Computed values

With scalar-relativistic PBE0, we obtain for a two-atom system of uncharged Be and Rb in free space (lowest-lying state found, measured from the free-atom dissociation limit) (remark: not checked against measurements) an interaction potential at an internuclear distance of 0.1 Å of 10253.6 eV, an interaction potential at an internuclear distance of 0.125 Å of 7094.9 eV, an interaction potential at an internuclear distance of 0.15 Å of 5127.7 eV, an interaction potential at an internuclear distance of 0.2 Å of 2951.1 eV, an interaction potential at an internuclear distance of 0.25 Å of 1886.9 eV and an interaction potential at an internuclear distance of 0.3 Å of 1302.6 eV.
Calculations on a two-atom system of uncharged Si and Bi in free space (lowest-lying state found, measured from the free-atom dissociation limit) with scalar-relativistic MP2 (remark: not checked against measurements; lacks spin-orbit coupling, which matters here) yield an interaction potential at an internuclear distance of 1.6 Å of 10.67 eV, an interaction potential at an internuclear distance of 1.8 Å of 2.609 eV, an interaction potential at an internuclear distance of 2 Å of -0.962 eV and an interaction potential at an internuclear distance of 2.2 Å of -2.287 eV.
With scalar-relativistic MP2, we obtain for an isolated pair of neutral Al and Sb atoms (lowest electronic state found, relative to the separate atoms) (remark: not checked against measurements) an interaction potential at an internuclear distance of 2 Å of 0.005 eV, an interaction potential at an internuclear distance of 2.2 Å of -1.018 eV and an interaction potential at an internuclear distance of 2.4 Å of -1.505 eV.
Calculations on a two-atom system of uncharged Se and Hg in free space (lowest-lying state found, measured from the free-atom dissociation limit) with scalar-relativistic CCSD(T) (remark: not checked against measurements) yield an interaction potential at an internuclear distance of 1.8 Å of 5.289 eV, an interaction potential at an internuclear distance of 2 Å of 1.474 eV, an interaction potential at an internuclear distance of 2.2 Å of 0.142 eV and an interaction potential at an internuclear distance of 2.4 Å of -0.115 eV.
Calculations on a two-atom system of uncharged Be and Na in free space (lowest-lying state found, measured from the free-atom dissociation limit) with scalar-relativistic LDA (remark: not checked against measurements) yield an interaction potential at an internuclear distance of 1.2 Å of 8.153 eV, an interaction potential at an internuclear distance of 1.3 Å of 6.315 eV, an interaction potential at an internuclear distance of 1.4 Å of 4.935 eV, an interaction potential at an internuclear distance of 1.5 Å of 3.844 eV, an interaction potential at an internuclear distance of 1.6 Å of 2.961 eV and an interaction potential at an internuclear distance of 1.8 Å of 1.680 eV.
Calculations on an isolated pair of neutral Li and I atoms (lowest electronic state found, relative to the separate atoms) with scalar-relativistic Hartree-Fock (remark: not checked against measurements) yield an interaction potential at an internuclear distance of 0.1 Å of 10571.0 eV, an interaction potential at an internuclear distance of 0.125 Å of 7313.9 eV, an interaction potential at an internuclear distance of 0.15 Å of 5351.7 eV, an interaction potential at an internuclear distance of 0.2 Å of 3184.8 eV, an interaction potential at an internuclear distance of 0.25 Å of 2027.1 eV and an interaction potential at an internuclear distance of 0.3 Å of 1346.5 eV.
With scalar-relativistic PBE0, we obtain for a two-atom system of uncharged Cr and I in free space (lowest-lying state found, measured from the free-atom dissociation limit) (remark: not checked against measurements) an interaction potential at an internuclear distance of 0.7 Å of 642.8 eV, an interaction potential at an internuclear distance of 0.8 Å of 404.1 eV, an interaction potential at an internuclear distance of 0.9 Å of 264.2 eV, an interaction potential at an internuclear distance of 1 Å of 174.1 eV, an interaction potential at an internuclear distance of 1.1 Å of 114.3 eV and an interaction potential at an internuclear distance of 1.2 Å of 75.53 eV.
With scalar-relativistic Hartree-Fock, we obtain for a two-atom system of uncharged Ca and Zr in free space (lowest-lying state found, measured from the free-atom dissociation limit) (remark: not checked against measurements) an interaction potential at an internuclear distance of 0.6 Å of 837.1 eV, an interaction potential at an internuclear distance of 0.7 Å of 518.4 eV, an interaction potential at an internuclear distance of 0.8 Å of 327.9 eV, an interaction potential at an internuclear distance of 0.9 Å of 209.4 eV, an interaction potential at an internuclear distance of 1 Å of 137.7 eV and an interaction potential at an internuclear distance of 1.1 Å of 92.86 eV.
Calculations on a two-atom system of uncharged Mg and Cs in free space (lowest-lying state found, measured from the free-atom dissociation limit) with scalar-relativistic PBE0 (remark: not checked against measurements) yield an interaction potential at an internuclear distance of 0.5 Å of 1241.0 eV, an interaction potential at an internuclear distance of 0.6 Å of 740.6 eV, an interaction potential at an internuclear distance of 0.7 Å of 457.3 eV, an interaction potential at an internuclear distance of 0.8 Å of 285.5 eV, an interaction potential at an internuclear distance of 0.9 Å of 184.8 eV and an interaction potential at an internuclear distance of 1 Å of 125.2 eV.
Calculations on a two-atom system of uncharged Mo and In in free space (lowest-lying state found, measured from the free-atom dissociation limit) with scalar-relativistic LDA (remark: not checked against measurements) yield an interaction potential at an internuclear distance of 0.8 Å of 580.0 eV, an interaction potential at an internuclear distance of 0.9 Å of 353.0 eV, an interaction potential at an internuclear distance of 1 Å of 224.0 eV, an interaction potential at an internuclear distance of 1.1 Å of 146.4 eV, an interaction potential at an internuclear distance of 1.2 Å of 97.26 eV and an interaction potential at an internuclear distance of 1.3 Å of 65.02 eV.
With scalar-relativistic ωB97M-V, we obtain for a two-atom system of uncharged Na and Ru in free space (lowest-lying state found, measured from the free-atom dissociation limit) (remark: not checked against measurements) an interaction potential at an internuclear distance of 0.2 Å of 9025.0 eV, an interaction potential at an internuclear distance of 0.25 Å of 5554.3 eV, an interaction potential at an internuclear distance of 0.3 Å of 3617.3 eV, an interaction potential at an internuclear distance of 0.35 Å of 2484.7 eV, an interaction potential at an internuclear distance of 0.4 Å of 1782.3 eV and an interaction potential at an internuclear distance of 0.45 Å of 1306.1 eV.
With scalar-relativistic MP2, we obtain for a two-atom system of uncharged Zr and Sb in free space (lowest-lying state found, measured from the free-atom dissociation limit) (remark: not checked against measurements; less sure, as one determinant describes the pair poorly) an interaction potential at an internuclear distance of 1.8 Å of 8.855 eV.
With scalar-relativistic LDA, we obtain for a two-atom system of uncharged Ne and In in free space (lowest-lying state found, measured from the free-atom dissociation limit) (remark: not checked against measurements) an interaction potential at an internuclear distance of 0.2 Å of 8981.2 eV, an interaction potential at an internuclear distance of 0.25 Å of 5521.4 eV, an interaction potential at an internuclear distance of 0.3 Å of 3624.9 eV, an interaction potential at an internuclear distance of 0.35 Å of 2520.0 eV, an interaction potential at an internuclear distance of 0.4 Å of 1814.2 eV and an interaction potential at an internuclear distance of 0.45 Å of 1317.8 eV.
Calculations on a two-atom system of uncharged Kr and Hf in free space (lowest-lying state found, measured from the free-atom dissociation limit) with scalar-relativistic LDA (remark: not checked against measurements; lacks spin-orbit coupling, which matters here) yield an interaction potential at an internuclear distance of 3 Å of -0.063 eV, an interaction potential at an internuclear distance of 3.25 Å of -0.077 eV and an interaction potential at an internuclear distance of 3.5 Å of -0.076 eV.
With scalar-relativistic CCSD(T), we obtain for a two-atom system of uncharged Ni and Nb in free space (lowest-lying state found, measured from the free-atom dissociation limit) (remark: not checked against measurements) an interaction potential at an internuclear distance of 1.6 Å of 2.404 eV and an interaction potential at an internuclear distance of 1.8 Å of -0.023 eV.
With scalar-relativistic r2SCAN, we obtain for a two-atom system of uncharged He and Rh in free space (lowest-lying state found, measured from the free-atom dissociation limit) (remark: not checked against measurements) an interaction potential at an internuclear distance of 0.07 Å of 10565.1 eV, an interaction potential at an internuclear distance of 0.1 Å of 6144.3 eV, an interaction potential at an internuclear distance of 0.125 Å of 4239.5 eV, an interaction potential at an internuclear distance of 0.15 Å of 3070.5 eV, an interaction potential at an internuclear distance of 0.2 Å of 1800.0 eV and an interaction potential at an internuclear distance of 0.25 Å of 1169.6 eV.
With scalar-relativistic Hartree-Fock, we obtain for a two-atom system of uncharged Li and W in free space (lowest-lying state found, measured from the free-atom dissociation limit) (remark: not checked against measurements) an interaction potential at an internuclear distance of 0.125 Å of 9300.2 eV, an interaction potential at an internuclear distance of 0.15 Å of 6632.2 eV, an interaction potential at an internuclear distance of 0.2 Å of 3663.5 eV, an interaction potential at an internuclear distance of 0.25 Å of 2220.1 eV, an interaction potential at an internuclear distance of 0.3 Å of 1448.8 eV and an interaction potential at an internuclear distance of 0.35 Å of 992.7 eV.
With scalar-relativistic CCSD(T), we obtain for a two-atom system of uncharged P and Te in free space (lowest-lying state found, measured from the free-atom dissociation limit) (remark: not checked against measurements) an interaction potential at an internuclear distance of 1 Å of 134.7 eV, an interaction potential at an internuclear distance of 1.1 Å of 91.25 eV, an interaction potential at an internuclear distance of 1.2 Å of 62.10 eV, an interaction potential at an internuclear distance of 1.3 Å of 41.63 eV, an interaction potential at an internuclear distance of 1.4 Å of 27.00 eV and an interaction potential at an internuclear distance of 1.5 Å of 16.62 eV.
With scalar-relativistic LDA, we obtain for a single gas-phase pair of neutral Pd atoms (lowest-lying state found, measured from the free-atom dissociation limit) (remark: not checked against measurements) an interaction potential at an internuclear distance of 2.4 Å of -1.754 eV.
Calculations on a two-atom system of uncharged Rh and I in free space (lowest-lying state found, measured from the free-atom dissociation limit) with scalar-relativistic MP2 (remark: not checked against measurements) yield an interaction potential at an internuclear distance of 1 Å of 268.7 eV, an interaction potential at an internuclear distance of 1.1 Å of 172.4 eV, an interaction potential at an internuclear distance of 1.2 Å of 110.0 eV, an interaction potential at an internuclear distance of 1.3 Å of 70.01 eV, an interaction potential at an internuclear distance of 1.4 Å of 43.37 eV and an interaction potential at an internuclear distance of 1.5 Å of 26.31 eV.
Calculations on a two-atom system of uncharged V and Rb in free space (lowest-lying state found, measured from the free-atom dissociation limit) with scalar-relativistic ωB97M-V (remark: not checked against measurements) yield an interaction potential at an internuclear distance of 1.2 Å of 55.46 eV, an interaction potential at an internuclear distance of 1.3 Å of 37.18 eV, an interaction potential at an internuclear distance of 1.4 Å of 25.06 eV, an interaction potential at an internuclear distance of 1.5 Å of 16.87 eV, an interaction potential at an internuclear distance of 1.6 Å of 11.32 eV and an interaction potential at an internuclear distance of 1.8 Å of 5.058 eV.
With scalar-relativistic LDA, we obtain for an isolated pair of neutral I and Ta atoms (lowest electronic state found, relative to the separate atoms) (remark: not checked against measurements) an interaction potential at an internuclear distance of 0.9 Å of 465.2 eV and an interaction potential at an internuclear distance of 1 Å of 297.4 eV.
Calculations on a two-atom system of uncharged Ti and Zn in free space (lowest-lying state found, measured from the free-atom dissociation limit) with scalar-relativistic LDA (remark: not checked against measurements) yield an interaction potential at an internuclear distance of 0.2 Å of 11957.2 eV, an interaction potential at an internuclear distance of 0.25 Å of 7258.7 eV, an interaction potential at an internuclear distance of 0.3 Å of 4679.0 eV, an interaction potential at an internuclear distance of 0.35 Å of 3187.6 eV, an interaction potential at an internuclear distance of 0.4 Å of 2272.1 eV and an interaction potential at an internuclear distance of 0.45 Å of 1624.3 eV.
With scalar-relativistic LDA, we obtain for a two-atom system of uncharged Nb and Cs in free space (lowest-lying state found, measured from the free-atom dissociation limit) (remark: not checked against measurements) an interaction potential at an internuclear distance of 0.8 Å of 638.1 eV, an interaction potential at an internuclear distance of 0.9 Å of 409.5 eV, an interaction potential at an internuclear distance of 1 Å of 271.5 eV, an interaction potential at an internuclear distance of 1.1 Å of 182.4 eV, an interaction potential at an internuclear distance of 1.2 Å of 123.2 eV and an interaction potential at an internuclear distance of 1.3 Å of 84.22 eV.